First-principles data

We ran r2SCAN+rVV10 on K<sub>3</sub>GdCl<sub>6</sub> in R-3 and found that its enthalpy of formation is -2.46 eV per atom.
When InBrCl2 in P-1 is calculated with r2SCAN+rVV10, the enthalpy of formation is -1.31 eV per atom.
We ran DFT (r2SCAN) on MnRhGe in P-62m and found that its enthalpy of formation is -0.53 eV per atom.
When Sc4PdAl12 in Im-3m is calculated with DFT (r2SCAN), the enthalpy of formation is -0.52 eV per atom.
When Cs5CaNi4F15 in P63/mmc is calculated with r2SCAN+U, the enthalpy of formation is -2.86 eV per atom.
We ran DFT (r2SCAN) on LaCu<sub>3</sub>P<sub>2</sub> in C2/m and found that its enthalpy of formation is -0.70 eV per atom.
When Nb<sub>7</sub>Te<sub>6</sub> in P-1 is calculated with DFT (r2SCAN), the enthalpy of formation is -0.48 eV per atom.
We ran DFT (r2SCAN) on Nb2Pd3 in I4/mmm and found that its enthalpy of formation is -0.32 eV per atom.
When Rb2WI2Cl4 in I4/mmm is calculated with r2SCAN+U+rVV10, the enthalpy of formation is -1.40 eV per atom.
When Na<sub>2</sub>I<sub>3</sub>Br<sub>6</sub> in C2/c is calculated with r2SCAN+rVV10, the enthalpy of formation is -0.65 eV per atom.
When Sr<sub>17</sub>Ta<sub>10</sub>S<sub>42</sub> in P1 is calculated with r2SCAN+rVV10, the enthalpy of formation is -1.81 eV per atom.
When Y<sub>2</sub>FePt<sub>9</sub> in P4/mmm is calculated with DFT (r2SCAN), the enthalpy of formation is -0.79 eV per atom.